Calculated properties

tetragonal Ru2Ti3(101) surface (space group #123), film 9.0 angstroms in thickness | DFT-r2SCAN | computed bandgap: 0.0 eV